With RPBE, we obtain for Cu substituting for Ti at the Σ3 (112)[1-10] symmetric tilt grain boundary in rock-salt TiN (Γ = 1/0.88 atoms/nm²) (remark: not checked against measurements) a min E_seg vs. substitutional solute in bulk TiN (E_seg < 0: segregation favored) of -0.85 eV.